Zr4InAlN2 [P-6m2] was studied in r²SCAN, where its ε_2 at 3 eV excluding the intraband (Drude) term equals 12 and its ε_2 at 5 eV excluding the intraband (Drude) term equals 8.2.
Ti6ZnAl [P4/mmm] was studied in r²SCAN, where its ε_2 at 0.5 eV excluding the intraband (Drude) term equals 75, its ε_2 at 0.75 eV excluding the intraband (Drude) term equals 62, its ε_2 at 1 eV excluding the intraband (Drude) term equals 48, its ε_2 at 1.25 eV excluding the intraband (Drude) term equals 35, its ε_2 at 1.5 eV excluding the intraband (Drude) term equals 30 and its ε_2 at 2 eV excluding the intraband (Drude) term equals 21.
Within r²SCAN, Mg2Pd6B [#123] is found to have an ε_2 at 0.5 eV excluding the intraband (Drude) term of 40, an ε_2 at 0.75 eV excluding the intraband (Drude) term of 35, an ε_2 at 1 eV excluding the intraband (Drude) term of 39, an ε_2 at 1.25 eV excluding the intraband (Drude) term of 42, an ε_2 at 1.5 eV excluding the intraband (Drude) term of 35 and an ε_2 at 2 eV excluding the intraband (Drude) term of 21.
Within r²SCAN, Mg12In3Ga [#123] is found to have an ε_2 at 3 eV excluding the intraband (Drude) term of 6.6 and an ε_2 at 5 eV excluding the intraband (Drude) term of 1.1.
ScNbMn4 [R3m] was studied in r²SCAN, where its ε_2 at 3 eV excluding the intraband (Drude) term equals 16 and its ε_2 at 5 eV excluding the intraband (Drude) term equals 9.0.
YbNiIn4 [#63] was studied in r²SCAN, where its ε_2 at 3 eV excluding the intraband (Drude) term equals 14 and its ε_2 at 5 eV excluding the intraband (Drude) term equals 5.5.
YScGaAl [F-43m] was studied in r²SCAN, where its ε_2 at 3 eV excluding the intraband (Drude) term equals 17 and its ε_2 at 5 eV excluding the intraband (Drude) term equals 7.9.
Within r²SCAN, RuIr6Ga [P4/mmm] is found to have an ε_2 at 0.5 eV excluding the intraband (Drude) term of 105, an ε_2 at 0.75 eV excluding the intraband (Drude) term of 70, an ε_2 at 1 eV excluding the intraband (Drude) term of 69, an ε_2 at 1.25 eV excluding the intraband (Drude) term of 72, an ε_2 at 1.5 eV excluding the intraband (Drude) term of 73 and an ε_2 at 2 eV excluding the intraband (Drude) term of 47.
Ni5GaP [P4/mmm] was studied in r²SCAN, where its ε_2 at 3 eV excluding the intraband (Drude) term equals 10 and its ε_2 at 5 eV excluding the intraband (Drude) term equals 6.4.
Within r²SCAN, YNi2Ga2 [#139] is found to have an ε_2 at 0.5 eV excluding the intraband (Drude) term of 73, an ε_2 at 0.75 eV excluding the intraband (Drude) term of 50, an ε_2 at 1 eV excluding the intraband (Drude) term of 28, an ε_2 at 1.25 eV excluding the intraband (Drude) term of 18, an ε_2 at 1.5 eV excluding the intraband (Drude) term of 13 and an ε_2 at 2 eV excluding the intraband (Drude) term of 12.
Within r²SCAN, AgZn6Ga8 [#148] is found to have an ε_2 at 0.5 eV excluding the intraband (Drude) term of 214, an ε_2 at 0.75 eV excluding the intraband (Drude) term of 112, an ε_2 at 1 eV excluding the intraband (Drude) term of 75, an ε_2 at 1.25 eV excluding the intraband (Drude) term of 62, an ε_2 at 1.5 eV excluding the intraband (Drude) term of 53 and an ε_2 at 2 eV excluding the intraband (Drude) term of 34.
Zr6GaSn [#200] was studied in r²SCAN, where its ε_2 at 0.5 eV excluding the intraband (Drude) term equals 123, its ε_2 at 0.75 eV excluding the intraband (Drude) term equals 64, its ε_2 at 1 eV excluding the intraband (Drude) term equals 39, its ε_2 at 1.25 eV excluding the intraband (Drude) term equals 37, its ε_2 at 1.5 eV excluding the intraband (Drude) term equals 28 and its ε_2 at 2 eV excluding the intraband (Drude) term equals 21.
La5RuPb3 [#193] was studied in r²SCAN, where its ε_2 at 0.5 eV excluding the intraband (Drude) term equals 59, its ε_2 at 0.75 eV excluding the intraband (Drude) term equals 36, its ε_2 at 1 eV excluding the intraband (Drude) term equals 25, its ε_2 at 1.25 eV excluding the intraband (Drude) term equals 24, its ε_2 at 1.5 eV excluding the intraband (Drude) term equals 20 and its ε_2 at 2 eV excluding the intraband (Drude) term equals 19.
Y2Ru2Sn [Immm] was studied in r²SCAN, where its ε_2 at 0.5 eV excluding the intraband (Drude) term equals 58, its ε_2 at 0.75 eV excluding the intraband (Drude) term equals 33, its ε_2 at 1 eV excluding the intraband (Drude) term equals 23, its ε_2 at 1.25 eV excluding the intraband (Drude) term equals 28, its ε_2 at 1.5 eV excluding the intraband (Drude) term equals 29 and its ε_2 at 2 eV excluding the intraband (Drude) term equals 18.
Within r²SCAN, Sc3MgCo2 [#123] is found to have an ε_2 at 3 eV excluding the intraband (Drude) term of 13 and an ε_2 at 5 eV excluding the intraband (Drude) term of 7.8.
Within r2SCAN+rVV10, Ca5Ag2N2 [#12] is found to have an ε_2 at 3 eV excluding the intraband (Drude) term of 3.9 and an ε_2 at 5 eV excluding the intraband (Drude) term of 2.2.
Au3Sn4 [#12] was studied in r²SCAN, where its ε_2 at 3 eV excluding the intraband (Drude) term equals 9.9 and its ε_2 at 5 eV excluding the intraband (Drude) term equals 4.5.
Sc5Zn2Bi [I4/mcm] was studied in r²SCAN, where its ε_2 at 3 eV excluding the intraband (Drude) term equals 10 and its ε_2 at 5 eV excluding the intraband (Drude) term equals 7.0.
Ba2SrIn2 [C2/m] was studied in r²SCAN, where its ε_2 at 0.5 eV excluding the intraband (Drude) term equals 40, its ε_2 at 0.75 eV excluding the intraband (Drude) term equals 31, its ε_2 at 1 eV excluding the intraband (Drude) term equals 29, its ε_2 at 1.25 eV excluding the intraband (Drude) term equals 24, its ε_2 at 1.5 eV excluding the intraband (Drude) term equals 18 and its ε_2 at 2 eV excluding the intraband (Drude) term equals 13.
Within r²SCAN, Ba2Pd [#141] is found to have an ε_2 at 3 eV excluding the intraband (Drude) term of 6.5 and an ε_2 at 5 eV excluding the intraband (Drude) term of 2.2.
Within r2SCAN+U+rVV10, CuRuO4 [#88] is found to have an ε_2 at 0.5 eV excluding the intraband (Drude) term of 12, an ε_2 at 0.75 eV excluding the intraband (Drude) term of 4.6, an ε_2 at 1 eV excluding the intraband (Drude) term of 6.8, an ε_2 at 1.25 eV excluding the intraband (Drude) term of 7.5, an ε_2 at 1.5 eV excluding the intraband (Drude) term of 7.3 and an ε_2 at 2 eV excluding the intraband (Drude) term of 11.
V2CSe [#194] was studied in r²SCAN, where its ε_2 at 0.5 eV excluding the intraband (Drude) term equals 97, its ε_2 at 0.75 eV excluding the intraband (Drude) term equals 65, its ε_2 at 1 eV excluding the intraband (Drude) term equals 46, its ε_2 at 1.25 eV excluding the intraband (Drude) term equals 29, its ε_2 at 1.5 eV excluding the intraband (Drude) term equals 23 and its ε_2 at 2 eV excluding the intraband (Drude) term equals 12.
BaCaRh2Ge2 [P4mm] was studied in r2SCAN+rVV10, where its ε_2 at 3 eV excluding the intraband (Drude) term equals 11 and its ε_2 at 5 eV excluding the intraband (Drude) term equals 5.1.
Within r²SCAN, SrRuIrAs2 [I-4m2] is found to have an ε_2 at 0.5 eV excluding the intraband (Drude) term of 14, an ε_2 at 0.75 eV excluding the intraband (Drude) term of 6.9, an ε_2 at 1 eV excluding the intraband (Drude) term of 12, an ε_2 at 1.25 eV excluding the intraband (Drude) term of 12, an ε_2 at 1.5 eV excluding the intraband (Drude) term of 18 and an ε_2 at 2 eV excluding the intraband (Drude) term of 16.
Ce2PaO6 [#164] was studied in r²SCAN, where its ε_2 at 3 eV excluding the intraband (Drude) term equals 0.28 and its ε_2 at 5 eV excluding the intraband (Drude) term equals 4.7.
Within r²SCAN, MgZrRuPt [#216] is found to have an ε_2 at 0.5 eV excluding the intraband (Drude) term of 90, an ε_2 at 0.75 eV excluding the intraband (Drude) term of 71, an ε_2 at 1 eV excluding the intraband (Drude) term of 58, an ε_2 at 1.25 eV excluding the intraband (Drude) term of 41, an ε_2 at 1.5 eV excluding the intraband (Drude) term of 24 and an ε_2 at 2 eV excluding the intraband (Drude) term of 17.
Within r²SCAN, MgV4Rh5 [#123] is found to have an ε_2 at 0.5 eV excluding the intraband (Drude) term of 56, an ε_2 at 0.75 eV excluding the intraband (Drude) term of 42, an ε_2 at 1 eV excluding the intraband (Drude) term of 46, an ε_2 at 1.25 eV excluding the intraband (Drude) term of 46, an ε_2 at 1.5 eV excluding the intraband (Drude) term of 44 and an ε_2 at 2 eV excluding the intraband (Drude) term of 36.
Sc3MoRu4 [#123] was studied in r²SCAN, where its ε_2 at 3 eV excluding the intraband (Drude) term equals 21 and its ε_2 at 5 eV excluding the intraband (Drude) term equals 13.
Within r²SCAN, Y4PdPt2 [R-3m] is found to have an ε_2 at 0.5 eV excluding the intraband (Drude) term of 69, an ε_2 at 0.75 eV excluding the intraband (Drude) term of 41, an ε_2 at 1 eV excluding the intraband (Drude) term of 29, an ε_2 at 1.25 eV excluding the intraband (Drude) term of 19, an ε_2 at 1.5 eV excluding the intraband (Drude) term of 16 and an ε_2 at 2 eV excluding the intraband (Drude) term of 8.1.
La3Ag4Zn2 [#12] was studied in r²SCAN, where its ε_2 at 0.5 eV excluding the intraband (Drude) term equals 70, its ε_2 at 0.75 eV excluding the intraband (Drude) term equals 56, its ε_2 at 1 eV excluding the intraband (Drude) term equals 49, its ε_2 at 1.25 eV excluding the intraband (Drude) term equals 34, its ε_2 at 1.5 eV excluding the intraband (Drude) term equals 24 and its ε_2 at 2 eV excluding the intraband (Drude) term equals 9.4.
Within r²SCAN, La2IrPdC [P4/mmm] is found to have an ε_2 at 3 eV excluding the intraband (Drude) term of 8.8 and an ε_2 at 5 eV excluding the intraband (Drude) term of 8.9.
Within r²SCAN, Pt7Ge2B2 [Cmmm] is found to have an ε_2 at 3 eV excluding the intraband (Drude) term of 15 and an ε_2 at 5 eV excluding the intraband (Drude) term of 8.7.